Simulation summary

(110)-oriented ordered Mg0.5Zn0.5Sc surface in Fm-3m, No. 225, film 7.3 angstroms in thickness
functional: r²SCAN
density of states within about 0.2 eV of the Fermi energy: 1.198 states/eV per atom

ScZrTe in P4/nmm, No. 129
functional: LDA
density of states within about 0.2 eV of the Fermi energy: 0.713 states/eV per atom

Au3CuIn in P21/c, (001) surface, 8.3 Å film
functional: r²SCAN
density of states within about 0.2 eV of the Fermi energy: 0.373 states/eV per atom

YbZnSn in P63mc, (11-20) surface, 9.2 Å film
functional: r²SCAN
remark: doubtful
density of states within about 0.2 eV of the Fermi energy: 1.831 states/eV per atom

TaRh in P4/mmm, No. 123
functional: HSE06
density of states within about 0.2 eV of the Fermi energy: 0.638 states/eV per atom
average Fermi velocity: 7.303 10⁵ m/s

ZrNi5Al4 in P4/mmm
functional: GGA-PBEsol
density of states within about 0.2 eV of the Fermi energy: 0.592 states/eV per atom

Sc5Pd4Al, (101) film, about 10 Å thick ({510} on the underlying cubic axes), with Ni for the outermost Pd
functional: HSE06
density of states within about 0.2 eV of the Fermi energy: 0.554 states/eV per atom

TiRuRhZn in F-43m, (110) surface, 6.4 Å film
functional: LDA
density of states within about 0.2 eV of the Fermi energy: 0.652 states/eV per atom

(100)-oriented Mg3La2Co2 surface in C2/m, No. 12, film 9.9 angstroms in thickness
functional: GGA-PBEsol
density of states within about 0.2 eV of the Fermi energy: 0.845 states/eV per atom
degree of spin polarisation around E_F: 5.16 %
maximum local spin moment: 0.160 μ_B

CaIrGaAl in C2/m
functional: r²SCAN
density of states within about 0.2 eV of the Fermi energy: 0.446 states/eV per atom

(11-20)-oriented TaMo6 surface in R-3, No. 148, film 11.8 angstroms in thickness
functional: HSE06
density of states within about 0.2 eV of the Fermi energy: 0.564 states/eV per atom

Hf2CuGe in P21/m, (010) surface, 11.2 Å film
functional: r²SCAN
density of states within about 0.2 eV of the Fermi energy: 0.791 states/eV per atom

(100)-oriented BaMg2AgSi surface in I4mm, No. 107, film 4.5 angstroms in thickness
functional: HSEsol
density of states within about 0.2 eV of the Fermi energy: 0.397 states/eV per atom

Ru2Co3 in Immm, (001) surface, 12.6 Å film
functional: HISS
remark: doubtful: the run may have ended in a false, metastable or unconverged electronic or spin state
density of states within about 0.2 eV of the Fermi energy: 0.367 states/eV per atom
degree of spin polarisation around E_F: -18.64 %

(010)-oriented La5YAs6 surface in C2/m, No. 12, film 19.3 angstroms in thickness
functional: HSE06
density of states within about 0.2 eV of the Fermi energy: 0.080 states/eV per atom

Hf8Sn in I4/mmm, (101) surface, 7.8 Å film
functional: HISS
density of states within about 0.2 eV of the Fermi energy: 0.943 states/eV per atom

VCr3 in Cmcm, (001) surface, 8.1 Å film
functional: LDA
density of states within about 0.2 eV of the Fermi energy: 0.997 states/eV per atom

(101)-oriented NiCu4 surface in I4/mmm, No. 139, film 9.9 angstroms in thickness
functional: r2SCAN+rVV10
density of states within about 0.2 eV of the Fermi energy: 0.549 states/eV per atom

CaAg2GaS4 in I-42m, (100) surface, 16.9 Å film
functional: HSE06
density of states within about 0.2 eV of the Fermi energy: 0.257 states/eV per atom

IrNi4 in I4/m, No. 87
functional: optPBE-vdW
density of states within about 0.2 eV of the Fermi energy: 1.754 states/eV per atom
degree of spin polarisation around E_F: 0.26 %
maximum local spin moment: 0.206 μ_B

YbNi2P2 in I4/mmm, No. 139
functional: r2SCAN+rVV10
density of states within about 0.2 eV of the Fermi energy: 0.779 states/eV per atom

(110)-oriented WFePt2 surface in P4/mmm, No. 123, film 5.8 angstroms in thickness
functional: GGA-PBEsol
density of states within about 0.2 eV of the Fermi energy: 0.916 states/eV per atom
degree of spin polarisation around E_F: -33.78 %
maximum local spin moment: 3.115 μ_B

Ru2IrO6, slab model of the (0001) surface, roughly 8 Å in thickness, a {111} face of the cubic parent, outermost oxygen substituted with sulfur
functional: GGA-PBEsol
density of states within about 0.2 eV of the Fermi energy: 0.570 states/eV per atom

(100)-oriented NiAl2 surface in Immm, No. 71, film 6.2 angstroms in thickness
functional: r²SCAN
density of states within about 0.2 eV of the Fermi energy: 0.361 states/eV per atom

ZrTaSnSe6 in Cm, No. 8, two-dimensional (2D) nanosheet, number of layers: 1
functional: TM
density of states within about 0.2 eV of the Fermi energy: 0.256 states/eV per atom

(10-10)-oriented Y2ZrZn3 surface in P-3m1, No. 164, film 16.8 angstroms in thickness
functional: HSE06
density of states within about 0.2 eV of the Fermi energy: 0.628 states/eV per atom

Ni4Zn in I4/m, No. 87
functional: HSE06
density of states within about 0.2 eV of the Fermi energy: 0.399 states/eV per atom
degree of spin polarisation around E_F: -44.96 %
maximum local spin moment: 0.739 μ_B

VMoSi in P-62m, (10-10) surface, 11.5 Å film
functional: LDA
density of states within about 0.2 eV of the Fermi energy: 0.766 states/eV per atom

(10-10)-oriented Ca3NiIn3Ge2 surface in P-62m, No. 189, film 6.3 angstroms in thickness
functional: HSE06
density of states within about 0.2 eV of the Fermi energy: 0.651 states/eV per atom

rhenium(VI) oxide (ReO3) in P6/mmm, No. 191
functional: vdW-DF-cx
density of states within about 0.2 eV of the Fermi energy: 0.194 states/eV per atom
average Fermi velocity: 7.535 10⁵ m/s

Mg2Hf2Pt3 in R-3m, No. 166
functional: r²SCAN
density of states within about 0.2 eV of the Fermi energy: 0.371 states/eV per atom

(001)-oriented Ta4InSe4S4 surface in F-43m, No. 216, film 10.4 angstroms in thickness
functional: HSE06
density of states within about 0.2 eV of the Fermi energy: 0.298 states/eV per atom